DFT results

Task: estimate the RPBE on r²SCAN geometries result for Sb on Ti's site in amorphous Ti42Si8N50 (mean over sites) (remark: not checked against measurements; a learned potential made the glass).
Answer: substitution energy relative to bulk Sb and bulk Ti 4.29 eV

Task: estimate the r²SCAN on r²SCAN+rVV10 geometries result for a C atom (in C8H22N2Si; bonded to 3 C and N; C-C 1.52 to 1.53 Å, C-N 1.54 Å) of reacted SiH2(NHtBu)2 (turned into C8H23N2Si (with H from the slab, on Ru)) on Ru(0001) with 1 ML of H in fcc sites (θ = 0.63 nm⁻²) (remark: other products may be lower).
Answer: Bader charge on C in the ground state 0.30 e

Q: What does PBEsol on HSE06 geometries give for La on Zr's site next to a vacancy of O in HfZrO4 [Pc] (polar orthorhombic phase, Hf and Zr in alternate (001) planes, charge 0, spin 1/2, on the O site with 1 Hf and 2 Zr at a mean 2.11 Å, about C1 symmetry, nucleus: O with 2 Zr at 2.05 to 2.28 Å and 2 Hf at 2.13 to 2.25 Å, 5.48 Å from the atom with the most spin)?
A: The ¹⁷O A_iso is -9.03 MHz, the ¹⁷O dipolar hyperfine coupling T (A∥ = a_iso + 2T) is -1.73 MHz, the ¹⁷O C_Q is -1.04 MHz and the integrated spin magnetization in the atom's Voronoi volume is 0.012 electrons.

Q: What does DFT-HSE06 give for an interstitial H atom near the interface of a Si₃N₄ layer on Si(111) (4.1 Å into the Si from interface 2, bonded to 2 Si when charged +1 and to 1 Si when charged -1, Fermi level set to the Si valence-band maximum, relative to H₂ molecules) (remark: one site in one model; not checked against measurements)?
A: The E_form(q = +1) is 0.63 eV and the E_form(q = 0) is 1.49 eV.

Task: estimate the PBE0-D3(BJ)/SMD//B3LYP-D4 with no outer waters result for the aqueous equilibrium [Sc(H2O)7]³⁺ + Br⁻ ⇌ [ScBr(H2O)5]²⁺ + 2 H2O (remark: the same calculation in ωB97M-V/SMD missed its lab check; the method's mean absolute error on like measurements is 10.0 log units).
Answer: log10 of the complex formation constant at 25 °C 7.2

Q: What does transition-state theory with Eckart tunneling on ωB97M-V//ωB97X-D3(BJ) give for the gas-phase protolysis Ru(CH2CHCH2)2(cod) + HCl → Ru(CH2CHCH2)(cod)Cl + CH3CHCH2 (cod: 1,5-cyclooctadiene) (remark: this method missed its lab check on rates)?
A: The log₁₀ of the rate coefficient in cm³ molecule⁻¹ s⁻¹ at 100 °C in the high-pressure limit is -22.3, the log₁₀ of the rate coefficient in cm³ molecule⁻¹ s⁻¹ at 200 °C in the high-pressure limit is -20.3, the log₁₀ of the rate coefficient in cm³ molecule⁻¹ s⁻¹ at 300 °C in the high-pressure limit is -19.0 and the log₁₀ of the rate coefficient in cm³ molecule⁻¹ s⁻¹ at 400 °C in the high-pressure limit is -18.1.

Q: What does rev-vdW-DF2 give for the band of the symmetric C-H stretch of CH3 bonded to C (mixed with the symmetric C-H stretch of CH2 bonded to two C; one mode per cell) at the reacting site before the step O-H* + O-Si(nPr)Cl2* → (O)2Si(nPr)Cl* + HCl (earlier: Si(nPr)Cl3 binds at O-H and loses Cl as HCl) on amorphous SiO₂ with 4.1 OH/nm² (1.5 nm² supercell) (remark: not checked against measurements; one small patch, and a learned potential made the glass)?
A: The IR intensity per cell with the field normal to the surface is 0.9 km/mol.

Task: estimate the r²SCAN ΔSCF result for Ta substituting for Ti in tetragonal SrTiO₃ (charge +1, atom: O with 1 Ta at 1.97 Å, 1 Ti at 2.00 Å and 4 Sr at 2.67 to 2.94 Å, 2.0 Å from the defect) (remark: such values missed their lab check).
Answer: O 1s core-level shift relative to the same site in the perfect crystal 0.40 eV, O 1s XPS chemical shift vs. the mean of all oxygen sites in the defect-free crystal 0.40 eV, O 1s initial-state CLS vs. the equivalent site in defect-free bulk 0.24 eV and screening contribution to the O 1s binding-energy shift with respect to the corresponding site in the pristine crystal 0.16 eV

Q: What does DFT-r2SCAN give for the (1 0 0) facet of nickel silicide (NiSi) [Pnma] (MnP-type, lattice axes b < a < c, slab thickness 15.3 Å, relaxed 1×1, cut between layers separated by 0.73 Å, Si outermost on each side, Ni lying 0.88 Å under the outermost atom) (remark: may depend on the slab's thickness)?
A: The outward relaxation relative to the bulk-terminated position is -0.02 Å, the in-plane displacement from the bulk position is 0.05 Å, the net Bader charge is -0.57 e and the d_min(Ni-Si) is 2.277 Å.

Q: What does ωB97M-V//ωB97X-D3(BJ) give for the gas-phase dissociative ionization e⁻ + WO2(NMe2) → WO2 + NMe2⁺ (rearranged) + 2 e⁻ (remark: not checked against measurements; spin-contaminated)?
A: The reaction threshold energy from thermochemistry at 0 K is 10.06 eV.

Task: estimate the DFT-HSE06 result for a C vacancy defect paired with S substituting for C in 4H-SiC (most favourable atomic arrangement for each defect charge) (remark: not checked against measurements).
Answer: lowest of the three principal elastic dipole components, charge +2, Fermi level pinned to the VBM (positive = lattice dilation) 4.0 eV, middle eigenvalue of the elastic dipole tensor, charge state +2, E_F at the valence band maximum (positive for lattice expansion) 5.6 eV and highest elastic dipole principal value for the defect with charge +2, Fermi level at the top of the valence band (expansion positive) 23.6 eV

Task: estimate the DFT-r2SCAN result for Si on Ga's site near the interface of SiO2 on the polar faces of GaN (3.3 Å into the GaN from interface 1, the Ga face, (0001), of GaN against SiO2) (remark: one site in one model; the same calculation in HSE06 missed its lab check).
Answer: +1/0 CTL relative to the GaN VBM 2.24 eV

Task: estimate the DFT-r2SCAN result for K substituting for Ru in intermetallic RuTi [Pm3̄m] (chemical potentials bounded by the elemental phases or spontaneous vacancy formation, competing compounds not considered) (remark: not checked against measurements).
Answer: dissolution energy of K from bulk K (Ru-rich) 7.91 eV and dissolution energy of K from bulk K (Ti-rich) 6.22 eV

Task: estimate the HSE06 on r²SCAN geometries result for an O atom (bonded to 3 Zn; 3.73 Å from the defect) at an O vacancy with one H 2.9 Å away (charge -1; as H on metal; the missing O was bonded to 4 Zn; the metals nearest to the vacant site are Zn at 1.1 Å, Zn at 1.6 Å, Zn at 2.2 Å, Zn at 3.2 Å and Zn at 3.3 Å) in amorphous In-Ga-Zn oxide (In:Ga:Zn = 1:1:4) (remark: such values missed their lab check; a learned potential made the glass; metals trap two of the electrons, and in HSE06 such forms are almost never as stable as charge +1; includes a lasting rearrangement of the glass).
Answer: ¹⁷O quadrupolar coupling constant C_Q 4.30 MHz

Task: estimate the DD-RSH-CAM result for Al substituting for Zn in magnesium zinc oxide (MgZnO₂) [Pmc2₁] (chemically ordered alloy).
Answer: nearest-neighbour distance d_NN of Al (neighbour: O), charge +1 1.78 Å and off-center displacement of Al (charge state +1) 0.01 Å

Q: What does RPBE on r²SCAN geometries give for Hf diffusing by the vacancy mechanism in Au [Fm3̄m] (occupying the Au lattice site, associated with a missing Au atom) (remark: not checked against measurements)?
A: The activation energy for migration in three dimensions is 1.38 eV, the energy of the highest solute–vacancy exchange transition state above the lowest-energy solute–vacancy pair is 1.38 eV and the vacancy–solute binding energy, positive for attraction is 0.07 eV.